First-principles data

compound & space group & case & functional & remark & result \\
\hline
zinc metatitanate & Pm$\bar{3}$m & using the CdTiO$_3$ cell parameters & PBE & doubtful & electronic density of states near the Fermi level (within about 0.2 eV) 0.103 states/eV per atom \\
C15 yttrium dialuminide & - & under biaxial strain of -0.5% in the (001) plane & PBE & - & lowest Γ-point phonon frequency excluding acoustic modes (imaginary reported as negative) 156.3 1/cm \\